Lu2S2O6ClF (Pm) was studied in PBEsol, where its cell volume per atom equals 17.6 A^3/atom.

Within PBEsol, Ca3GeO (Imma) (ε_biax = +0.75% in the (001) plane) is found to have a strain energy of 1.001 meV/atom and a mean in-plane stress σ∥ (positive = tensile) of 1.035 GPa.

Within OFR2, Co2Si (Fm-3m) (ε_biax = -1% in the (001) plane) is found to have a DOS within ~0.2 eV of EF of 1.370 states/eV per atom, a ⟨vF⟩ of 3.102 10⁵ m/s, a spin polarization P close to the Fermi level of -29.62 %, a highest spin magnetic moment among all atomic sites of 0.190 μB, a strain energy of 2.526 meV/atom and a mean in-plane stress σ∥ (positive = tensile) of -3.156 GPa.

Within PBEsol, NaSbS2 (R3m) is found to have an orientationally averaged effective hole mass (harmonic average) of 0.752 m_e, a G_Hill of 20.95 GPa, a Young's modulus (Voigt–Reuss–Hill average) of 54.53 GPa, an elastic stiffness c11 of 89.26 GPa and an elastic stiffness c12 of 30.95 GPa.

Within MS2, VCoSi (F-43m) (ε_biax = +2.4% in the (001) plane, all other strains zero) is found to have a strain energy of 20.90 meV/atom and a mean in-plane stress σ∥ (positive = tensile) of 10.24 GPa.

ordered Na2AgP0.5Sb0.5 (Amm2) was studied in MS1 (remark: doubtful), where its orientationally averaged effective hole mass (harmonic average) equals 0.347 m_e.

Within HSE12s, Ti3Rh (Fm-3m) (remark: not the ground state) is found to have a calculated bandgap of 0.00 eV.

Within LDA, MoBr6 (R-3) is found to have a calculated bandgap of 0.00 eV.

Within r2SCAN, AgPbSeF (P4/nmm) (-1% biaxial strain in the (001) plane) is found to have a frequency of the lowest Γ-point optical mode (negative values denote imaginary frequencies) of 34.82 cm⁻¹, an average high-frequency dielectric constant of 8.517 and a polarization-averaged long-wavelength refractive index of 2.918.

Within PBEsol, InAl2GaAsBi3 (Pm) (at 2 GPa) is found to have a calculated bandgap of 0.00 eV.

LaIrGe2Si (I4mm) was studied in HSE06, where its DOS within ~0.2 eV of EF equals 0.250 states/eV per atom.

La2Ga2AlAs5 (I-4m2) was studied in r2SCAN, where its cell volume per atom equals 28.8 A^3/atom.

BaVN3 (Cmcm) (under 4 GPa pressure) was studied in HSE06, where its frequency of the lowest Γ-point optical mode (negative values denote imaginary frequencies) equals -409.7 cm⁻¹.

Within PBEsol, GaAl2As3 (P3m1) (ε_biax = -2% in the (10-10) plane) is found to have a strain energy of 8.641 meV/atom and a mean in-plane stress σ∥ (positive = tensile) of -3.022 GPa.

Within BEEF-vdW, ordered Ba0.5Ca0.5ZnGe (P-3m1) is found to have a cell volume per atom of 25.4 A^3/atom.

Within PBEsol, CoPS (Pmn21) (+2% strain along the [100] axis, no transverse cell relaxation) is found to have a frequency of the lowest Γ-point optical mode (negative values denote imaginary frequencies) of 194.8 cm⁻¹.

WMo2S5Te (Cm) was studied in SCAN+rVV10, where its enthalpy of formation equals -0.83 eV atom⁻¹.

Within vdW-DF2, ordered Zn0.5Cd0.5O (P4/mmm) (uniaxial strain ε = +1.2% along [001]) is found to have a calculated bandgap of 0.00 eV.

LaAuSe2 (Pnnm) (ε_biax = -4.5% in the (010) plane) was studied in WC (remark: without LO-TO splitting), where its highest-frequency Γ mode without LO–TO splitting equals 229 cm⁻¹.

Within r2SCAN+rVV10, NiCuAl (Imm2) is found to have a DOS within ~0.2 eV of EF of 0.432 states/eV per atom, a ⟨vF⟩ of 6.490 10⁵ m/s, an isotropically averaged Drude plasma energy of 7.019 eV and a direction-averaged ρλ of 7.221 10⁻¹⁶ Ω m².

Within r2SCAN, Ag2CdSnSe4 (I-42m) (remark: without LO-TO splitting) is found to have a highest-frequency Γ mode without LO–TO splitting of 227 cm⁻¹.

Within LDA, Ti2TaNbCu8 (C2/m) (-2% biaxial strain in the (010) plane) is found to have a DOS within ~0.4 eV of EF of 0.460 states/eV per atom.

Within HISS, Zr4Co4ZnAg (C2/m) is found to have a calculated bandgap of 0.00 eV.

Within HSE06, Zn2Al (Cmcm) is found to have a calculated bandgap of 0.00 eV.